Calculated properties

r2SCAN+rVV10 run on amorphous Al2O3 with 7.2 OH per nm², tricarbonyl(cycloheptatriene)molybdenum adsorbed on a full inhibitor layer of aniline (bound by aniline + OH* → C6H6N* + H2O; 4.5 per nm²), 1.11 nm² cell (remark: one patch of a glass that a learned potential made; the slab has a lower form) finished: d_min(Mo_molecule–H_inhibitor) = 3.24 Å, z(Mo, precursor) − z(top heavy atom, undisturbed layer) = 3.3 Å, net molecular charge in the adsorbed state (Bader partitioning) = -0.01 e
r2SCAN+rVV10 run on bare Ru(0001), MoO2Cl2 adsorbed on a full inhibitor layer of acetic acid (bound by AcOH → C2H3O2* + ½ H2; 7.6 per nm²), less one molecule per cell,, 1.57 nm² cell (remark: the adsorbed precursor is ionized, so this holds only at about one per cell) finished: d_min(Mo_molecule–H_inhibitor) = 3.15 Å, z(Mo, precursor) − z(top heavy atom, undisturbed layer) = 2.6 Å, net molecular charge in the adsorbed state (Bader partitioning) = -0.45 e
r2SCAN+rVV10 run on pristine TiN(100), MoOCl4 adsorbed on a full inhibitor layer of aniline (bound by aniline → C6H6N* + ½ H2; 4.5 per nm²), in-plane cell area 1.78 nm² (remark: its electronic state is in doubt; the adsorbed precursor is ionized, so this holds only at about one per cell) finished: d_min(Mo_molecule–H_inhibitor) = 3.09 Å, z(Mo, precursor) − z(top heavy atom, undisturbed layer) = 2.5 Å, net molecular charge in the adsorbed state (Bader partitioning) = -0.75 e